DFT results

HSE run on Ga-on-Si substitution near the SiO2/polar GaN interfaces, 1.3 Å from the N-face GaN (000-1) interface (interface 2) into the amorphous SiO2, bonded to 1 N + 3 O (remark: one site in one model; a metastable level; this method missed its lab check; includes rebonding) finished: position of the vertical 0 → -1 level above the top of the valence band of GaN = 2.62 eV, Franck-Condon relaxation energy in charge state -1 after the vertical transition from 0 = 1.91 eV, mass-weighted distortion ΔQ (0/-1) = 10.8 amu^½ Å
HSE run on an N vacancy near the interface of pseudomorphic Al0.5Ga0.5N on GaN(0001), 6.2 Å into the GaN from interface 2, the N face, (000-1), of GaN against Al0.5Ga0.5N, at a site bonded to 4 Ga (remark: one site in one model; this method missed its lab check) finished: position of the vertical 0 → -1 level above the top of the valence band of GaN = 3.85 eV, Franck-Condon relaxation energy in charge state -1 after the vertical transition from 0 = 0.67 eV, position of the vertical -1 → 0 level above the top of the valence band of GaN = 2.42 eV, Franck-Condon relaxation energy in charge state 0 after the vertical transition from -1 = 0.76 eV
HSE run on an N vacancy near the interface of Al2SiO5 on GaN(0001), 0.8 Å into the GaN from interface 2, the N face, (000-1), of GaN against Al2SiO5, at a site bonded to 3 Ga + 1 Si (remark: one site in one model; one charge is only metastable; this method missed its lab check; includes rebonding) finished: position of the vertical -2 → -1 level above the top of the valence band of GaN = 3.39 eV, Franck-Condon relaxation energy in charge state -1 after the vertical transition from -2 = 0.82 eV, mass-weighted distortion ΔQ (-1/-2) = 3.8 amu^½ Å
HSE run on missing aluminum atom near the interface of Al0.25Ga0.75N coherently grown on GaN(0001), GaN (000-1) N-face against Al0.25Ga0.75N, interface 2, 6.1 Å into Al0.25Ga0.75N, site bonded to 4 N (remark: one site in one model; this method missed its lab check) finished: position of the vertical 0 → -1 level above the top of the valence band of GaN = 1.96 eV, Franck-Condon relaxation energy in charge state -1 after the vertical transition from 0 = 0.61 eV, position of the vertical -1 → 0 level above the top of the valence band of GaN = 0.84 eV, Franck-Condon relaxation energy in charge state 0 after the vertical transition from -1 = 0.51 eV, mass-weighted distortion ΔQ (0/-1) = 2.0 amu^½ Å